Computed values

## monoclinic Cu$_{3}$AlNi$_{2}$O$_{6}$ in C2/m
r2SCAN results
density of states within about 0.4 eV of the Fermi energy: 0.371 states/eV per atom
spin polarization P close to the Fermi level: 83.19 %
highest Γ-point phonon frequency of the simulation cell: 699.6 cm-1
maximum local spin moment: 1.146 Bohr magnetons
formation energy referenced to the R$\bar{3}$m phases of CuNiO$_{2}$ and CuAlO$_{2}$: -0.564 meV atom⁻¹

## cubic Co$_{4}$HfV$_{3}$ in Im$\bar{3}$m
r2SCAN results
density of states within about 0.4 eV of the Fermi energy: 0.720 states/eV per atom
spin polarization P close to the Fermi level: 76.78 %
highest Γ-point phonon frequency of the simulation cell: 274.9 cm-1
maximum local spin moment: 1.430 Bohr magnetons
formation energy referenced to the Pm$\bar{3}$m phases of CoV and CoHf: 67.01 meV atom⁻¹